Computed values

According to DFT-r2SCAN, SnZr4AsN2 in P-6m2, no. 187 has a computed electronic band gap Eg with SOC included of 0.00 eV.